First-principles data

Compound, Space group, Theory, Magnetization M [μB per atom]
Ca₂ScSbO₆, "P2₁/c, No. 14", DFT (PBE), 0.00
FePO₄, "I4̄, No. 82", DFT (r2SCAN), 0.00
LaBi₂, "I4/mmm, No. 139", r2SCAN+rVV10, 0.00
TiCoH₄, "P4/mmm, No. 123", DFT (r2SCAN), 0.08